Crystal & Symmetry & System & Theory & Remark & Result & experimental value \\
\hline
strontium nickelate (SrNiO3) & P63mc & (10-10) surface plane, film 4.6 angstroms in thickness & SOGGA & - & calculated Eg 0.95 eV & - \\
Al4CN2O & I-42m & V_N^0, 40 atoms/cell & HSE & - & calculated maximum gap around the Fermi energy 2.451 eV; calculated energy separation between the highest filled and lowest empty states 0.000 eV & - \\
Cd2Si2Sb3As & C2 & - & SevenNet-l3i5 (machine-learned potential) & - & bulk modulus B0 43 GPa & - \\
Nb3S4 & P63/m & Ta_Nb, 1/12 substitution & GGA-PBEsol & - & energy of substitution 0.29 eV & - \\
Hf2Ge & I4/mcm & Pd_Ge, 12.5% Pd-doped & HSEsol & - & average DOS within approximately ±0.4 eV of the Fermi level 0.450 states/eV per atom & - \\
Sc5Co(100) slab & C2/m & film 5.1 angstroms in thickness & GGA-PBEsol & - & calculated Eg 0.00 eV & - \\
Sn3Ge4C & P3m1 & neutral C vacancy, 32-atom cell & r²SCAN & doubtful: a label or description may not fit the structure that was computed & mean radial shift ⟨Δr⟩ of the defect's first neighbours (negative if inward) -1.334 Å & - \\
ScAuOSe & P21 & Se_Au^0 (2-fold site), 32 atoms/cell & GGA-PBEsol & doubtful & total spin magnetic moment of the cell 0.333 μB; maximum spin magnetic moment on a single atom 0.060 μB & - \\
Cu2ZrSe3 & P21/m & - & PET-OMat-S+D3(BJ) (machine-learned potential) & - & bulk modulus B0 42 GPa & - \\
L12 NbRu3 & - & - & HSE & - & average DOS within approximately ±0.4 eV of the Fermi level 0.868 states/eV per atom & - \\
BaAuGe & P213 & Sb_Ge, 1/8 substitution & GGA-PBEsol & - & energy of substitution -0.24 eV & - \\
Sr2NiSi3 & Pmm2 & Si_Ni^0, 24 atoms/cell & HSE & - & average DOS within approximately ±0.4 eV of the Fermi level 0.329 states/eV per atom & - \\
HfTiVTa2C5 & Pm & - & GGA-PBEsol & - & formation enthalpy -0.74 eV/atom & - \\
iron vanadate-IV(001) slab & - & film 9.5 angstroms in thickness & r²SCAN & not the ground state & electron affinity χ 5.77 eV & - \\
VGeSb(100) slab & P4/nmm & film 3.6 angstroms in thickness & r²SCAN+SOC & doubtful: it includes the strain energy of another functional's geometry & E_surf 0.97 J/m² & - \\
MgHg4SeTe4 & Imm2 & (100) surface, 9.1 Å film & HISS & - & electron affinity χ 3.97 eV & - \\
Mg2HfPd9 & P4/mmm & Zn_Mg, 1/4 substitution & BEEF-vdW & - & average DOS within approximately ±0.4 eV of the Fermi level 0.794 states/eV per atom & - \\
SrMgAl3 & I-4m2 & Mg_Al^0 (4-fold site), 45-atom cell, chemical potentials of the pure elements & r²SCAN-L & doubtful: it includes the strain energy of another functional's geometry & energy of formation 0.32 eV & - \\
TiCoSi & P-62m & Mn_Ti, 11.1% Mn-doped & GGA-PBEsol & - & cell parameter a 5.952 Å; unit-cell edge length c 3.654 Å; mean dopant–neighbour distance over the 15 closest atoms 2.756 Å; volume change per atom -1.174 % & - \\
ruthenium (Ru) & R-3m & (11-20) surface plane, film 4.0 angstroms in thickness & SG4 & doubtful: it includes the strain energy of another functional's geometry & E_surf 3.62 J/m² & - \\
GeSiCSn & I212121 & N_C, 1/8 substitution & r²SCAN & - & energy of substitution -0.57 eV & - \\
Sr5Ga2Sn & Fmmm & V_Sn^0, 32-atom cell, chemical potentials of the pure elements & DFT-LDA & doubtful: it includes the strain energy of another functional's geometry & energy of formation 2.41 eV & - \\
Pb3SSe2(010) slab & P21/m & film 4.3 angstroms in thickness & r²SCAN & - & E_surf 0.22 J/m² & - \\
titanium aluminide (TiAl) & I41/amd & (001) surface plane, film 13.1 angstroms in thickness & GGA-PBEsol & - & average DOS within approximately ±0.2 eV of the Fermi level 0.823 states/eV per atom & - \\
ThTlAuSeS2 & Cmcm & - & PBE0 & - & energy at which optical absorption first reaches 10 per micrometre 3.595 eV; optical reflectivity at a wavelength of 589 nm 24.42 %; refractive index n (λ = 589 nm) 2.954; optical extinction coefficient at a wavelength of 589 nm 0.000; refractive index n (λ = 193 nm) 2.363; optical extinction coefficient at a wavelength of 193 nm 2.171 & - \\
Pt5Sn & Cmmm & - & HSE & doubtful: it includes the strain energy of another functional's geometry & formation enthalpy -0.34 eV/atom & - \\
Mg2YAg & Cmcm & neutral O interstitial, 32-atom cell & r²SCAN & - & largest displacement of a host atom 0.178 Å & - \\
Fe2CrCSn & P4/mmm & Mn_Cr, 25% Mn-doped & GGA-PBEsol & - & cell parameter a 3.828 Å; unit-cell edge length c 3.856 Å; mean dopant–neighbour distance over the 2 closest atoms 1.920 Å; volume change per atom -0.396 % & - \\
zinc oxide (ZnO) & Pbca & Zn_i^0, 32 atoms/cell & rVV10 & - & calculated maximum gap around the Fermi energy 0.899 eV; calculated energy separation between the highest filled and lowest empty states 0.899 eV & undoped ZnO (wurtzite, P63mc): band gap = 3.2 eV \\
Tl2Cu2GeTe4 & Fmm2 & - & HSE & - & cell parameter a 11.73 Å; lattice parameter b 12.29 Å; unit-cell edge length c 7.100 Å; D_calc 7.259 g cm⁻³; average distance from each atom to its closest neighbor 2.800 Å; shortest interatomic distance 2.586 Å & - \\
NbVP & P31m & - & GGA-PBEsol & - & average DOS within approximately ±0.4 eV of the Fermi level 0.617 states/eV per atom & - \\
LiPoO2Br(010) slab & P21/m & film 6.1 angstroms in thickness & PET-MAD-S 1.6 (machine-learned potential) & - & E_surf 0.49 J/m² & - \\